First-principles data

Cr4BiSe8 (space group R-3m) by PBEsol+DMFT => max. long-lived d moment (PM state) 3.176 Bohr magnetons, max. d-shell μ_inst 3.414 Bohr magnetons